Formula  Case  Theory  Remark  Defect segregation energy with respect to bulk Al3Sc (negative = bound) [eV]
diffusion of the pair of substitutional W and a vacancy on Al sites along the Σ5 (210)[001] symmetric tilt grain boundary in L12 Al3Sc  -  GGA-PBEsol  not checked against measurements  -1.32
diffusion of the pair of substitutional Mg and a vacancy on Al sites along the coincidence interface of Al3Sc(111) with O-terminated α-quartz SiO2(0001)  matched at 3:4 surface cells, rotated by 30°, SiO2 strained by 1.7% and 1.7%  r²SCAN  this method missed its lab check; an idealized interface; a lower structure may exist  -3.11